| formula | symmetry | theory | density of states within about 0.4 eV of the Fermi level [states/eV per atom] |
|---|---|---|---|
| ordered PtS0.75Se0.75Te0.5 | Pm, monoclinic | revPBE | 0.232 |